formula & symmetry & measured & functional & computed bandgap [eV] \\
\hline
Ag2BaGeSe4 & I222 & band gap 1.57 eV (orthorhombic) & r2SCAN & 0.50 \\
rubidium auride & Pm$\bar{3}$m & - & HSE06 & 0.16 \\
Al$_{4}$As$_{2}$O$_{9}$ & P$\bar{3}$c1 & - & HSE06 & 5.54 \\
Ba$_{5}$Hf$_{5}$Ge$_{2}$S$_{19}$ & P2$_{1}$ & - & HSE06 & 2.05 \\
K2YbH2F2 & I4/mmm & - & r²SCAN+rVV10 & 0.50 \\
IrAsTe & P2$_{1}$3 & - & r²SCAN+D4 & 1.06 \\
lead telluride & R$\bar{3}$m & PbTe (phase not stated): band gap 0.3 eV (298 K, from conductivity slope or optical absorption edge, not stated which) & r2SCAN & 0.29 \\
LiCaSb & P6$_{3}$/mmc & - & r2SCAN & 0.75 \\
Pt$_{2}$Al$_{3}$ & P$\bar{3}$m1 & - & rev-vdW-DF2 & 0.00 \\
Ba$_{7}$HfSn$_{6}$O$_{21}$ & P4/mmm & - & HSE06 & 2.59 \\
RbKPtBi$_{2}$ & Cmcm & - & HSE06 & 0.66 \\
LiCdBSe$_{3}$ & Cc & - & an optimally tuned hybrid with spin-orbit coupling & 3.89 \\
AgScSe2 & R-3m & - & HSE06 & 1.94 \\
CuAlSeS & Pmm2 & - & HSE06 & 2.20 \\
potassium trifluorostannate(II) & Imm2 & - & HSE06 & 5.07 \\
YBr4O2(ClO2) & P-1 & - & r²SCAN+rVV10 & 1.42 \\